Calculated properties

Crystal	Case	Functional	Remark	Result
SiMe3(NHSiMe3) adsorbed on bare W(110)	coverage 0.88 × 10¹⁴ cm⁻², molecular state	r2SCAN+rVV10	at best metastable, as a reacted form is lower in r2SCAN+rVV10	net atoms-in-molecules (Bader) charge on the adsorbate -0.12 e; work function shift upon adsorption -1.53 eV
SiH4 adsorbed on bare tetragonal SrTiO3(001), TiO2-ended	coverage 0.83 per nm², intact	r2SCAN+rVV10	the real surface's reconstruction is left out	net atoms-in-molecules (Bader) charge on the adsorbate 0.26 e; vacuum level shift ΔE$_{vac}$ due to adsorption 0.30 eV
cyclo[CCH2CH2CHCHCH2CH2CH] adsorbed on Ir(111) precovered with 3.9 O per nm²	surface cell area 1.03 nm²	rev-vdW-DF2	-	net QTAIM charge on the adsorbate -0.17 e; adsorbate-induced work function change -1.29 eV; highest-frequency harmonic mode of the adsorbate 2989 1/cm
B(OiPr)3 adsorbed on α-cristobalite SiO2(101) with 4.9 single silanols per nm²	coverage 0.61 per nm², intact	r2SCAN+rVV10	-	net atoms-in-molecules (Bader) charge on the adsorbate 0.06 e; vacuum level shift ΔE$_{vac}$ due to adsorption -0.61 eV
AlCl3 adsorbed on Ru(0001)-(2×2)-O with 0.25 ML O in hcp hollows	molecularly adsorbed at 0.99 per nm²	r2SCAN+rVV10	-	net atoms-in-molecules (Bader) charge on the adsorbate 0.15 e; work function shift upon adsorption 0.65 eV
adsorbed C$_2$H$_4$ on bare Co(0001)	coverage 1.19 × 10¹⁴ cm⁻², molecular state	r2SCAN+rVV10	-	net atoms-in-molecules (Bader) charge on the adsorbate -0.45 e; work function shift upon adsorption -0.72 eV; absolute Hirshfeld spin moment of the adsorbate 0.12 Bohr magnetons
SiI3 adsorbed on Si-terminated TiSi(210) (axes b < c < a)	-	rev-vdW-DF2	an adsorbate has partly split; some starts fell apart, so it may be short-lived	net QTAIM charge on the adsorbate -0.78 e; ΔΦ$_{ads}$ at an area of 0.97 nm² per adsorbate 0.23 eV; highest-frequency harmonic mode of the adsorbate 255 1/cm
SiBrCl/t-WSi$_2$(112) (Si-terminated)	-	rev-vdW-DF2	-	net QTAIM charge on the adsorbate -0.11 e; ΔΦ$_{ads}$ at an area of 1.24 nm² per adsorbate 0.29 eV; highest-frequency harmonic mode of the adsorbate 506 1/cm
SiH3I adsorbed on Si-terminated C54-TiSi2(111) precovered with 15.4 Si per nm²	1.36 nm² cell	rev-vdW-DF2	the layer is metastable	net QTAIM charge on the adsorbate 0.00 e; adsorbate-induced work function change -0.14 eV; highest-frequency harmonic mode of the adsorbate 2189 1/cm
Ni(tmeda)Cl2 adsorbed on Ni/Si-terminated NiSi(111) precovered with 2.6 H per nm²	1.54 nm² cell, tmeda: tetramethylethylenediamine	rev-vdW-DF2	an adsorbed state may be short-lived	net QTAIM charge on the adsorbate -0.56 e; adsorbate-induced work function change -1.55 eV; highest-frequency harmonic mode of the adsorbate 3056 1/cm
adsorbed MoO$_2$Cl$_2$ on a bare α-MoO$_3$ (010) surface	coverage 0.77 × 10¹⁴ cm⁻², molecular state	r2SCAN+rVV10	-	net atoms-in-molecules (Bader) charge on the adsorbate 0.03 e; vacuum level shift ΔE$_{vac}$ due to adsorption 0.02 eV
SiMe3Cl adsorbed on bare β-Mo2N(001)	coverage 0.69 × 10¹⁴ cm⁻², molecular state	r2SCAN+rVV10	the surface is metastable, as it has a lower form; at best metastable, as a reacted form is lower in r2SCAN+rVV10	net atoms-in-molecules (Bader) charge on the adsorbate -0.05 e; work function shift upon adsorption -0.77 eV
TaH3(cyclo[CCHCHCHCH])Cp adsorbed on Si-terminated TaSi2(10-12)	-	rev-vdW-DF2	-	net QTAIM charge on the adsorbate -1.93 e; ΔΦ$_{ads}$ at an area of 2.04 nm² per adsorbate -0.86 eV; highest-frequency harmonic mode of the adsorbate 3164 1/cm
SiClI2 adsorbed on Sc/Si-terminated ScSi(010) (axes c < a < b)	-	rev-vdW-DF2	the program warned about an electronic state	net QTAIM charge on the adsorbate -1.06 e; ΔΦ$_{ads}$ at an area of 1.16 nm² per adsorbate 1.07 eV; highest-frequency harmonic mode of the adsorbate 435 1/cm
H$_2$O on rutile GeO$_2$(110) with a fluorinated surface of 5.6 terminal and 5.6 bridging F per nm²	coverage 0.93 × 10¹⁴ cm⁻², molecular state	r2SCAN+rVV10	-	net atoms-in-molecules (Bader) charge on the adsorbate 0.03 e; vacuum level shift ΔE$_{vac}$ due to adsorption -0.11 eV
adsorbed TiBr$_4$ on a bare α-Al$_2$O$_3$ (0001) surface	coverage 0.73 × 10¹⁴ cm⁻², molecular state	r2SCAN+rVV10	partly dissociated, with a bond stretched by over 18%	net atoms-in-molecules (Bader) charge on the adsorbate -0.45 e; vacuum level shift ΔE$_{vac}$ due to adsorption 0.52 eV
CH$_2$C adsorbate on γ-phase TiAl(110) with Al termination	-	rev-vdW-DF2	-	net QTAIM charge on the adsorbate -2.10 e; ΔΦ$_{ads}$ at an area of 1.37 nm² per adsorbate -0.01 eV; highest-frequency harmonic mode of the adsorbate 2996 1/cm
CH$_3$NCH/ε-TaN(10$\bar{1}$1) (N-terminated surface)	-	rev-vdW-DF2	-	net QTAIM charge on the adsorbate -1.13 e; ΔΦ$_{ads}$ at an area of 1.12 nm² per adsorbate -0.42 eV; highest-frequency harmonic mode of the adsorbate 3032 1/cm
CH3C(N)NC(CH2)CO adsorbed on Cu(111)	-	rev-vdW-DF2	-	net QTAIM charge on the adsorbate -1.18 e; ΔΦ$_{ads}$ at an area of 0.9 nm² per adsorbate -0.23 eV; highest-frequency harmonic mode of the adsorbate 3102 1/cm
CH$_3$CH$_2$CH$_2$ adsorbate on Mo(111)	-	rev-vdW-DF2	-	net QTAIM charge on the adsorbate -0.52 e; ΔΦ$_{ads}$ at an area of 1.2 nm² per adsorbate -0.35 eV; highest-frequency harmonic mode of the adsorbate 3009 1/cm
SiPh(OMe)3 adsorbed on 4H-SiC(0001), with one OH on each top Si atom	coverage 0.56 × 10¹⁴ cm⁻², molecular state	r2SCAN+rVV10	an idealized termination	net atoms-in-molecules (Bader) charge on the adsorbate 0.06 e; vacuum level shift ΔE$_{vac}$ due to adsorption -0.46 eV
Pt(MeCp)Me3 adsorbed on bare MgO(100)	coverage 0.71 × 10¹⁴ cm⁻², molecular state	r2SCAN+rVV10	-	net atoms-in-molecules (Bader) charge on the adsorbate -0.08 e; vacuum level shift ΔE$_{vac}$ due to adsorption -0.19 eV
Al(CH3CH(CH2)CH3)3 adsorbed on Al-terminated θ-CuAl2(001) precovered with 1.6 dmap per nm²	1.83 nm² cell, dmap: 1-dimethylamino-2-propoxide	rev-vdW-DF2	an adsorbed state may be short-lived; only a state on top of the layer, and a chemisorbed one may have been missed; it may split as it lands	net QTAIM charge on the adsorbate -0.08 e; adsorbate-induced work function change 0.17 eV; highest-frequency harmonic mode of the adsorbate 3002 1/cm
CH$_3$N(CH$_3$)CH$_2$CHN(CH$_2$)CH$_2$ adsorbed on the (111) facet of NiSi$_2$ with Si as the terminating layer	-	rev-vdW-DF2	-	net QTAIM charge on the adsorbate -1.33 e; ΔΦ$_{ads}$ at an area of 1.15 nm² per adsorbate -0.82 eV; highest-frequency harmonic mode of the adsorbate 3017 1/cm
adsorbed Al(N(CH$_3$)$_2$)Cl on Al$_3$Ta(110) with Al termination	-	rev-vdW-DF2	-	net QTAIM charge on the adsorbate -0.38 e; ΔΦ$_{ads}$ at an area of 1.4 nm² per adsorbate -0.11 eV; highest-frequency harmonic mode of the adsorbate 2975 1/cm
CoH(PF$_3$)$_3$ adsorbed on CoSi(100) exposing both Co and Si atoms	-	rev-vdW-DF2	-	net QTAIM charge on the adsorbate -0.54 e; ΔΦ$_{ads}$ at an area of 1.56 nm² per adsorbate 0.56 eV; highest-frequency harmonic mode of the adsorbate 1324 1/cm
Ti(CH$_3$)Cl adsorbed on the (110) facet of Al$_3$Ti with Al as the terminating layer	-	rev-vdW-DF2	-	net QTAIM charge on the adsorbate -0.47 e; ΔΦ$_{ads}$ at an area of 1.4 nm² per adsorbate -0.19 eV; highest-frequency harmonic mode of the adsorbate 3025 1/cm
HCl adsorbed on fluorinated bixbyite Y2O3(111), with 3.1 bridging F per nm²	coverage 0.52 per nm², intact	r2SCAN+rVV10	at best metastable, as a reacted form is lower in r2SCAN+rVV10	net atoms-in-molecules (Bader) charge on the adsorbate -0.01 e; vacuum level shift ΔE$_{vac}$ due to adsorption -0.20 eV
CH3CHCH adsorbed on Mo/Si-terminated tetragonal MoSi2(110)	-	rev-vdW-DF2	-	net QTAIM charge on the adsorbate -0.99 e; ΔΦ$_{ads}$ at an area of 1.25 nm² per adsorbate -0.17 eV; highest-frequency harmonic mode of the adsorbate 3008 1/cm
AlHMe2 adsorbed on bare anatase TiO2(101)	coverage 0.86 × 10¹⁴ cm⁻², molecular state	r2SCAN+rVV10	-	net atoms-in-molecules (Bader) charge on the adsorbate 0.24 e; vacuum level shift ΔE$_{vac}$ due to adsorption 0.19 eV
cyclo[CH$_2$CH$_2$CH$_2$CH$_2$CH] on Ru/Si-terminated CsCl-type RuSi(110)	-	rev-vdW-DF2	-	net QTAIM charge on the adsorbate -0.59 e; ΔΦ$_{ads}$ at an area of 0.97 nm² per adsorbate -0.59 eV; highest-frequency harmonic mode of the adsorbate 2991 1/cm
Si$_2$ adsorbed on IrAl(110) exposing both Al and Ir atoms	-	rev-vdW-DF2	-	net QTAIM charge on the adsorbate 0.25 e; ΔΦ$_{ads}$ at an area of 1.02 nm² per adsorbate -0.18 eV; highest-frequency harmonic mode of the adsorbate 290 1/cm